SCAN predicts that monoclinic Ge3Sn2SiN8 (space group No. 6) has an electron band mass of 0.24 m₀.

r2SCAN meta-GGA gives BaAl2HfO6 (space group R32) an electron band mass of 0.60 m₀.